Task: estimate the rev-vdW-DF2 result for the elementary step SiBr2I2* + * → SiBr2I* + I* on tetragonal MoSi2(112) with Si termination.
Answer: Si–I distance in the transition state, breaking bond 4.83 angstrom, modulus of the imaginary harmonic frequency of the transition structure on a rigid slab 21 cm-1, Bader charge on the adsorbate in the transition state (net) -0.89 e and ZPE correction to the forward barrier 0.00 eV

Q: What does rev-vdW-DF2 give for the reaction SiI2N(CH3)2* → SiIN(CH3)2* + I* on Si-terminated C49-TiSi2(021) (axes a < c < b)?
A: The Si–I distance in the transition state, breaking bond is 4.50 angstrom, the modulus of the imaginary harmonic frequency of the transition structure on a rigid slab is 23 cm-1, the Bader charge on the adsorbate in the transition state (net) is -0.87 e and the ZPE correction to the forward barrier is -0.01 eV.

Task: estimate the rev-vdW-DF2 result for the reaction SiI2OH* → SiIOH* + I* on Ru/Si-terminated CsCl-type RuSi(110).
Answer: Si–I distance in the transition state, breaking bond 3.34 angstrom, modulus of the imaginary harmonic frequency of the transition structure on a rigid slab 27 cm-1, Bader charge on the adsorbate in the transition state (net) 0.10 e and ZPE correction to the forward barrier 0.00 eV

Q: What does rev-vdW-DF2 give for the reaction SiH2I* → SiH2* + I* on Cu(111)?
A: The Si–I distance in the transition state, breaking bond is 3.48 angstrom, the modulus of the imaginary harmonic frequency of the transition structure on a rigid slab is 27 cm-1, the Bader charge on the adsorbate in the transition state (net) is -0.09 e and the ZPE correction to the forward barrier is -0.02 eV.

Q: What does rev-vdW-DF2 give for the dissociation of SiI3OC(CH3)(CHC(CH3)(O))* into SiI2OC(CH3)(CHC(CH3)(O))* and I* on Si-terminated IrSi(011) (lattice parameters b < a < c) (remark: the barrier may be too low, as DFT didn't follow the whole path)?
A: The Si–I distance in the transition state, breaking bond is 3.33 angstrom, the modulus of the imaginary harmonic frequency of the transition structure on a rigid slab is 23 cm-1, the Bader charge on the adsorbate in the transition state (net) is -1.77 e and the ZPE correction to the forward barrier is -0.03 eV.

Q: What does rev-vdW-DF2 give for SiHI3(ads) → SiHI2(ads) + I(ads) on NiSi(010) (Ni/Si termination, b < a < c) (remark: a reactant or product has no intact minimum)?
A: The Si–I distance in the transition state, breaking bond is 3.33 angstrom, the modulus of the imaginary harmonic frequency of the transition structure on a rigid slab is 35 cm-1 and the Bader charge on the adsorbate in the transition state (net) is -0.54 e.

Task: estimate the rev-vdW-DF2 result for SiF2I2_ads → SiF2I_ads + I_ads on silicon-terminated NiSi2(111).
Answer: Si–I distance in the transition state, breaking bond 2.49 angstrom, modulus of the imaginary harmonic frequency of the transition structure on a rigid slab 93 cm-1, Bader charge on the adsorbate in the transition state (net) -0.16 e and ZPE correction to the forward barrier -0.02 eV

Task: estimate the rev-vdW-DF2 result for the surface reaction SiIN(C(CH3)(NCH(CH3)2))(CH(CH3)2)(ads) → SiN(C(CH3)(NCH(CH3)2))(CH(CH3)2)(ads) + I(ads) on δ-Ni2Si(100) with Ni termination (lattice parameters b < a < c) (remark: the barrier may be too low, as DFT didn't follow the whole path).
Answer: Si–I distance in the transition state, breaking bond 3.49 angstrom, modulus of the imaginary harmonic frequency of the transition structure on a rigid slab 20 cm-1, Bader charge on the adsorbate in the transition state (net) 0.22 e and ZPE correction to the forward barrier 0.00 eV

Task: estimate the rev-vdW-DF2 result for the SiI* ⟶ I* + Si* dissociation on the Si-terminated (10-12) facet of NbSi2 (remark: the saddle is mainly another motion than the bond's breaking).
Answer: Si–I distance in the transition state, breaking bond 2.62 angstrom, modulus of the imaginary harmonic frequency of the transition structure on a rigid slab 27 cm-1, Bader charge on the adsorbate in the transition state (net) -0.39 e and ZPE correction to the forward barrier -0.01 eV

Task: estimate the rev-vdW-DF2 result for SiH2I2_ads → SiH2I_ads + I_ads on silicon-terminated Mo3Si(110) (remark: it probably has a faster way to split).
Answer: Si–I distance in the transition state, breaking bond 2.93 angstrom, modulus of the imaginary harmonic frequency of the transition structure on a rigid slab 44 cm-1, Bader charge on the adsorbate in the transition state (net) -0.55 e and ZPE correction to the forward barrier -0.02 eV

Task: estimate the rev-vdW-DF2 result for SiI4_ads → SiI3_ads + I_ads on silicon-terminated CoSi2(111).
Answer: Si–I distance in the transition state, breaking bond 2.80 angstrom, modulus of the imaginary harmonic frequency of the transition structure on a rigid slab 31 cm-1, Bader charge on the adsorbate in the transition state (net) -0.23 e and ZPE correction to the forward barrier -0.02 eV

Q: What does rev-vdW-DF2 give for the reaction SiI* → I* + Si* on Si-terminated ZrSi2(021) (axes c < a < b)?
A: The Si–I distance in the transition state, breaking bond is 3.42 angstrom, the modulus of the imaginary harmonic frequency of the transition structure on a rigid slab is 25 cm-1, the Bader charge on the adsorbate in the transition state (net) is -0.56 e and the ZPE correction to the forward barrier is -0.01 eV.

Q: What does rev-vdW-DF2 give for the reaction SiI2CH2CHCH2* → SiICH2CHCH2* + I* on Si-terminated PtSi(011) (axes b < a < c)?
A: The Si–I distance in the transition state, breaking bond is 3.19 angstrom, the modulus of the imaginary harmonic frequency of the transition structure on a rigid slab is 123 cm-1, the Bader charge on the adsorbate in the transition state (net) is -1.06 e and the ZPE correction to the forward barrier is -0.02 eV.

Q: What does rev-vdW-DF2 give for SiClI3_ads → SiClI2_ads + I_ads on silicon-terminated TaSi2(10-12)?
A: The Si–I distance in the transition state, breaking bond is 2.77 angstrom, the modulus of the imaginary harmonic frequency of the transition structure on a rigid slab is 25 cm-1, the Bader charge on the adsorbate in the transition state (net) is -0.29 e and the ZPE correction to the forward barrier is -0.01 eV.

Task: estimate the rev-vdW-DF2 result for SiBrI* → SiBr* + I* on Si-terminated HfSi(210) (b < c < a).
Answer: Si–I distance in the transition state, breaking bond 3.35 angstrom, modulus of the imaginary harmonic frequency of the transition structure on a rigid slab 98 cm-1, Bader charge on the adsorbate in the transition state (net) -0.83 e and ZPE correction to the forward barrier -0.01 eV

Q: What does rev-vdW-DF2 give for SiF3I_ad → SiF3_ad + I_ad on RhSi(011) (MnP-type, Si-terminated, axes b < a < c)?
A: The Si–I distance in the transition state, breaking bond is 2.59 angstrom, the modulus of the imaginary harmonic frequency of the transition structure on a rigid slab is 83 cm-1, the Bader charge on the adsorbate in the transition state (net) is -0.17 e and the ZPE correction to the forward barrier is -0.02 eV.

Q: What does rev-vdW-DF2 give for cleavage of a bond to I in SiI2N(C(CH3)(NCH3))(CH3)* forming SiIN(C(CH3)(NCH3))(CH3)* and I* on CoSi(100) terminated by a mixed Co/Si layer (remark: the saddle has no imaginary mode on a rigid slab)?
A: The Si–I distance in the transition state, breaking bond is 3.03 angstrom, the Bader charge on the adsorbate in the transition state (net) is -0.65 e and the ZPE correction to the forward barrier is -0.02 eV.

Q: What does rev-vdW-DF2 give for SiCl2I2* → SiCl2I* + I* on Si-terminated TiSi(210) (b < c < a) (remark: the barrier may be too low, as DFT didn't follow the whole path; it probably has a faster way to split)?
A: The Si–I distance in the transition state, breaking bond is 3.18 angstrom, the modulus of the imaginary harmonic frequency of the transition structure on a rigid slab is 15 cm-1, the Bader charge on the adsorbate in the transition state (net) is -0.94 e and the ZPE correction to the forward barrier is -0.01 eV.

Q: What does rev-vdW-DF2 give for the reaction SiI2CH3* → SiICH3* + I* on Si-terminated tetragonal WSi2(112)?
A: The Si–I distance in the transition state, breaking bond is 2.86 angstrom, the modulus of the imaginary harmonic frequency of the transition structure on a rigid slab is 15 cm-1, the Bader charge on the adsorbate in the transition state (net) is -0.25 e and the ZPE correction to the forward barrier is -0.02 eV.